DFT (PBEsol) predicts that a (1 1 0) slab of L10 AuAg (4.1 Å film) (remark: doubtful: it includes the strain energy of another functional's geometry) has a specific surface energy of 1.4 J m⁻².
PBE+D3(BJ) predicts that a (11-20) slab of Li2SnN2 in No. 164 (4.9 Å film) (remark: doubtful: it includes the strain energy of another functional's geometry) has a specific surface energy of 1.9 J m⁻².
MACE-MPA-0 (machine-learned potential) predicts that a (0 1 0) slab of LaTaO4 in No. 13 (17.0 Å film) has a specific surface energy of 0.6 J m⁻².
SCAN predicts that a (1 0 0) slab of PtPdGeSi in No. 31 (7.2 Å film) (remark: doubtful: it includes the strain energy of another functional's geometry) has a specific surface energy of 1.5 J m⁻².
MACE-MPA-0 (machine-learned potential) predicts that a (0 1 0) slab of PdAuSn8 in No. 21 (11.7 Å film) has a specific surface energy of 0.3 J m⁻².
MACE-MPA-0 (machine-learned potential) gives a (0 1 0) slab of CaZrCo4Si4 in No. 12 (7.6 Å film) a specific surface energy of 2.0 J m⁻².
DFT (PBE) gives a (1 1 0) slab of WGeSi in No. 107 (13.9 Å film) a specific surface energy of 1.9 J m⁻².
MEAM (force field) gives a (1 1 1) slab of fcc Al (16.3 Å film) a specific surface energy of 0.6 J m⁻². In the lab, Al (Fm-3m) shows a mean surface energy of 0.98 J/m².
DFT-LDA predicts that a (1 0 0) slab of Hf3ZrN4 in No. 44 (4.7 Å film) has a specific surface energy of 3.1 J m⁻².
DFT-LDA gives a (11-20) slab of rhombohedral LiNbO3 in No. 161 (5.1 Å film) (remark: doubtful: it includes the strain energy of another functional's geometry) a specific surface energy of 1.3 J m⁻².
SevenNet-l3i5 (machine-learned potential) predicts that a (10-10) slab of anti-CdI2-type Ti2O in No. 164 (15.5 Å film) has a specific surface energy of 1.5 J m⁻².
EAM (force field) predicts that a (11-20) slab of WMo6 in No. 148 (17.6 Å film) has a specific surface energy of 2.4 J m⁻².